First-principles data

With WC, we obtain for Sr<sub>2</sub>SbI in #166 a calculated smallest direct gap of 1.346 eV.